DFT results

Task: estimate the hybrid DFT (HSE06) result for CaIn2GeO6 [R3] (R3 ordered phase, 60% dissimilar pairs) (remark: doubtful: it includes the strain energy of another functional's geometry).
Answer: energy measured from that of the R-3 ordering with an unlike-pair fraction of 40% 43.05 meV/atom